Simulation summary

When a vanadium substitutional in diamond cubic silicon (space group Fd-3m) (charge -1, 2 unpaired electrons, no free-carrier scattering, 1e20 defects/cm³) is calculated with PBEsol (partly with r2SCAN force constants) + T-matrix and Boltzmann transport (remark: the same calculation in r2SCAN missed its lab check on dopants that give free carriers; leaves out scattering by the defect's spin or reorientation; from a small supercell, whose images affect the defect strongly), the lattice thermal conductivity at 300 K with defect scattering from the mass difference only is 108 W m-1 K-1 and the lattice thermal conductivity at 300 K with defect scattering from force-constant changes only is 73.6 W m-1 K-1.